Simulation summary

## Ni2CaAs2 in No. 129
r²SCAN results
Fermi-level DOS projected onto Ca 3d orbitals (per eV per Ca atom): 0.28
Fermi-level DOS projected onto Ni 3d orbitals (per eV per Ni atom): 0.73
Fermi-level DOS projected onto As 4s orbitals (per eV per As atom): 0.056
Fermi-level DOS projected onto As 4p orbitals (per eV per As atom): 0.40

## ZnScGe2 in No. 139
r²SCAN results
volume: 17 Å³ per atom

## RbKGeTeSe2 in C2/m
r2SCAN+rVV10 results
Ge 4p electron count per atom (filled states): 2.4
Te 5s electron count per atom (filled states): 1.8
Te 5s-band center vs. VBM (occupied states): -10.61 eV
Te 5p electron count per atom (filled states): 4.4
Te 5p-band center vs. VBM (occupied states): -2.10 eV
Se 4p electron count per atom (filled states): 4.8

## Pt3Ni2La in No. 191
r²SCAN results
calculated band gap: 0.0 eV

## ReAgKCl6 in No. 163
r2SCAN+rVV10 results
ΔH_f: -1.2 eV/atom

## Nb4Ru5Zn in P4/mmm
r²SCAN results
principal EFG component V_zz at the Zn site: -2.22 ×10²¹ V/m²
η_Q(Zn): 0.00
Zn quadrupolar coupling constant C_Q (absolute value): 6.54 MHz
Zn NQR frequency ν_NQR (highest line): 1.96 MHz

## PdSb2O6 in No. 162
r²SCAN results
O 2p electron count per atom (filled states): 5.0
O 2p-band center vs. VBM (occupied states): -3.27 eV

## Ir7Ce2 in No. 166
r²SCAN results
net spin magnetic moment including spin–orbit interaction: 0.22 μB per formula unit

## Sn2Hf6B in No. 189
r²SCAN results
principal EFG component V_zz at the B site: -0.98 ×10²¹ V/m²
η_Q(B): 0.00
B quadrupolar coupling constant C_Q (absolute value): 0.961 MHz
B NQR frequency ν_NQR (highest line): 0.481 MHz
principal EFG component V_zz at the Sn site: 9.43 ×10²¹ V/m²
η_Q(Sn): 0.00

## Pd9MnLa2 in No. 123
r²SCAN results
rigidity modulus: 40.7 GPa
Young's modulus: 110 GPa
Poisson coefficient: 0.36
mass per unit volume: 10.3 g/cc
inverse volume compressibility: 127 GPa
universal anisotropy factor A_U: 0.31

## Pb5CdBr12 in C2/m
r2SCAN+rVV10 results
convex hull distance ΔE_hull: 39 meV/atom
cohesive energy of the solid: 2.94 eV/atom
mass per unit volume: 5.71 g/cc
heat of formation with spin-orbit effects included: -0.936 eV/atom

## Ga2Pd5Ge in No. 55
r²SCAN results
CIE L*: 79
redness (a*): 1
b* coordinate in CIELAB colour space: 6
C* (CIELAB color): 6